The band of the rock of SiH3 bonded to O (2 modes per cell) at the reacting site after the step O-H* + SiH3(NiPr2) → O-SiH3* + HNiPr2 on amorphous SiO2 with a surface OH density of 4.1 nm⁻² (1.5 nm² cell) was studied in PBEsol (remark: such values missed their lab check in r2SCAN+rVV10; one small patch, and a learned potential made the glass; the product may have lower forms; less sure, as it couples to atoms that were held), where its intensity-weighted average harmonic wavenumber equals 700 cm-1.